Computed values

ScGa2RhO6 in P21/m
functional: r2SCAN
formation enthalpy: -2.21 eV/atom

ordered Hf0.5Zr0.5S3 in Pm
functional: r2SCAN
r2SCAN electronic dielectric constant: 6.89

Ba9La2Ti12O36 in P3m1
functional: r²SCAN, for one domain at 0 K
absolute c-axis piezoelectric strain coefficient d33: 19.6 pC/N

CsIn(TeO3)BrCl in P21/c, temperature: 300
functional: Boltzmann equation in r²SCAN
direction-averaged lattice contribution to the thermal conductivity at 300 K from Boltzmann transport theory at the r2SCAN level: 0.55 W m-1 K-1
lowest principal lattice thermal conductivity at 300 K from the phonon Boltzmann equation with r2SCAN force constants: 0.31 W m-1 K-1
κL anisotropy (max/min) at 300 K from the r²SCAN phonon BTE: 2.96
mean fractional phonon linewidth at T = 300 K from r²SCAN Boltzmann transport calculations: 3.96 %
fraction of the phonon thermal conductivity carried by interband tunneling at 300 K (r2SCAN BTE): 25.52 %

AgBeAuSiTe4 in I-4, temperature: 300, mass of: Au, mass: 107.9
functional: Boltzmann equation in r²SCAN, with Au's mass set to 107.9
share of κ_lat due to interband phonon tunnelling at 300 K (r2SCAN, Boltzmann equation, mass substitution on one element): 17.50 %
Γ_4ph/Γ_total of heat-carrying phonons at 300 K (r2SCAN, BTE, mass of one element changed): 29.1 %
phonon mean free path at 50% cumulative lattice thermal conductivity at 300 K (BTE, r2SCAN, one element's mass changed): 19.0 nm
κph,a (300 K, r2SCAN BTE, modified mass for one atomic species): 0.73 W m-1 K-1
κL along b at 300 K (r2SCAN, phonon BTE, modified mass for one element): 0.73 W m-1 K-1
c-axis lattice thermal conductivity at 300 K from the Boltzmann transport equation in r2SCAN with the atomic mass of one element altered: 0.54 W m-1 K-1

Pd2PtP4S2 in P21/c
functional: r²SCAN+rVV10
net magnetization: 0.00 Bohr magnetons per atom

La4MgAl2SiO12 in R-3
functional: HSE06
calculated Eg: 5.42 eV

Ti4SbN4 in I4/mmm
functional: r2SCAN
cell volume per atom: 12.0 Å³ per atom

Ti2SnO6 in C2/c
functional: r2SCAN
shear modulus: 90 GPa
modulus of elasticity in tension: 236 GPa

Mg2InPN4 in Pmn21
functional: HSE06
calculated smallest direct band-gap energy Eg,dir: 3.29 eV
density: 4.39 g/cm3
E_hull (compound itself excluded from the hull): 26 meV/atom

SrLa3LuSi3O13 (010) surface in P21
functional: r2SCAN
remark: may be polar
surface energy σ: 1.74 J m⁻²

POF7 in P1
functional: a learned potential, harmonic, on a structure that the potential relaxed and DFT didn't
wavenumber of the lowest-lying q = 0 optical phonon computed with an ML potential (negative for an unstable mode): 26 1/cm
ω_max(Γ) (MLIP, no LO-TO splitting): 1026 1/cm
MLIP-predicted frequency of the softest cell-doubling mode (negative for an unstable mode): 7 1/cm
wavenumber of the largest imaginary mode from a machine-learned force field (written as negative, 0 if absent): 0 1/cm
highest phonon wavenumber calculated with a machine-learning force field: 1063 1/cm
average phonon frequency from a machine-learning interatomic potential: 388 1/cm